Simulation summary

When the (010) surface of InBi in Pmmn (11.3 Å film) is calculated with DFT-PBEsol (remark: doubtful), the DOS within ~0.2 eV of EF is 0.568 states/eV per atom. When a sheet of In3GaSe4 in Cm (thickness of 2 layers) is calculated with r2SCAN+D3(BJ) (remark: doubtful), the E_vac − E_VBM is 5.7 eV. When CdAs2 (I4122) is measured, the formation enthalpy is -17.6 kJ/mol (298.15 K). We ran DFT-PBEsol on CdAs2 in P21/c and found that its formation enthalpy is 0.0 eV per atom. When a neutral P vacancy defect (Vac_P) (next to 3 Al and 1 In) in In2AlPAs2 in P3m1 (48 atoms/cell) is calculated with DFT-HSE06 (remark: doubtful), the cell spin magnetic moment is 0.500 μB and the max. atomic spin moment ms is 0.034 μB.